Computed values

We ran DFT (r2SCAN) on TaPdPt2 (I4/mmm) and found that its net spin moment is 0.00 Bohr magnetons per atom. When AgSe3SnY (P3m1, #156) is calculated with r²SCAN+rVV10, the enthalpy of formation is -1.07 eV atom⁻¹. We ran DFT (r2SCAN) on BeNiSi (P42/mmc, #131) and found that its enthalpy of formation is -0.21 eV atom⁻¹. When Be4Al4C2Se3S3 (Pmm2) is calculated with DFT (r2SCAN), the bulk modulus K is 102 GPa. When AuPt2 (P63/mmc, #194) is calculated with DFT (r2SCAN), the bulk modulus K is 226 GPa. When SbSe3Y (Pnma, #62) is calculated with DFT (r2SCAN), the modulus of elasticity in shear is 19 GPa and the modulus of elasticity is 47 GPa. We ran r²SCAN+rVV10 on the (100) surface of KPb4LaSe6 (I41/amd) and found that its E_surf is 0.34 J/m^2. We ran DFT (r2SCAN) on the (0001) N6Ta5 surface (P63/mcm, #193) and found that its work function is 3.80 eV. We ran phonons alone in PBEsol, at 300 K on Cu3InS4 (I-42m, #121) and found that its 300 K mean free path of conduction electrons is 6.5 nm. When Al3CdLiP4 (P-4m2, #115) is calculated with hybrid DFT (HSE06), the calculated minimum vertical gap between the valence and conduction bands is 1.80 eV. When Zr2CN (Fd-3m) is calculated with DFT (r2SCAN), the bulk modulus K is 248 GPa. We ran r²SCAN+U on Bi2MoO6 (Pca21) (temperature: 300) and found that its κL along c at 300 K (r2SCAN+U, phonon BTE) is 1.97 W/m·K.